{"formula": "BrCa2N", "sg": "R-3m", "lab value": "a = 3.717, c = 21.558 Å", "xc": "r2SCAN", "lattice constant a [Å]": 3.710, "lattice constant c [Å]": 20.60, "density [g/cm³]": 3.532, "mean distance to the nearest neighbour [Å]": 2.618}
{"formula": "NaLiRaSnSe4", "sg": "I-4", "case": "+3.6% uniaxial strain along [001]", "xc": "r2SCAN", "lattice constant a [Å]": 7.329, "lattice constant c [Å]": 8.953, "density [g/cm³]": 4.769, "mean distance to the nearest neighbour [Å]": 2.706, "shortest distance from Sn to its first shell of neighbours [Å]": 2.537, "longest distance from Sn to its first shell of neighbours [Å]": 2.537}
{"formula": "AgAlSe2", "sg": "P-4m2", "case": "-0.75% biaxial strain in the (001) plane", "lab value": "unstrained AgAlSe2 (chalcopyrite, I-42d): density 5.07 g/cm³ (X-ray)", "xc": "r2SCAN", "lattice constant a [Å]": 3.909, "lattice constant c [Å]": 6.385, "density [g/cm³]": 4.984, "mean distance to the nearest neighbour [Å]": 2.467, "shortest distance from Al to its first shell of neighbours [Å]": 2.407, "longest distance from Al to its first shell of neighbours [Å]": 2.407}
{"formula": "Cl6PdRa", "sg": "R-3m", "xc": "r2SCAN", "lattice constant a [Å]": 9.499, "lattice constant c [Å]": 8.176, "density [g/cm³]": 4.250, "mean distance to the nearest neighbour [Å]": 2.455}
{"formula": "C3HfNbTa", "sg": "Imm2", "xc": "r2SCAN", "lattice constant a [Å]": 3.197, "lattice constant b [Å]": 4.524, "lattice constant c [Å]": 9.592, "density [g/cm³]": 11.69, "mean distance to the nearest neighbour [Å]": 2.248, "shortest distance from Ta to its first shell of neighbours [Å]": 2.234}
{"formula": "C14 Be2Mo", "sg": "P63/mmc", "lab value": "a = 4.43, c = 7.28 Å (MgZn2 type (C14)), density 6.058 g/cm³ (X-ray density)", "xc": "r2SCAN", "lattice constant a [Å]": 4.439, "lattice constant c [Å]": 7.285, "density [g/cm³]": 6.088, "mean distance to the nearest neighbour [Å]": 2.331}
{"formula": "AsGa8P7", "sg": "F-43m", "xc": "r2SCAN", "lattice constant a [Å]": 10.96, "density [g/cm³]": 4.291, "mean distance to the nearest neighbour [Å]": 2.365}
{"formula": "AuCuLa2", "sg": "Pm", "xc": "PBEsol", "lattice constant a [Å]": 3.946, "lattice constant b [Å]": 4.625, "lattice constant c [Å]": 5.873, "density [g/cm³]": 8.807, "mean distance to the nearest neighbour [Å]": 2.950, "β of the conventional cell [°]": 108.7}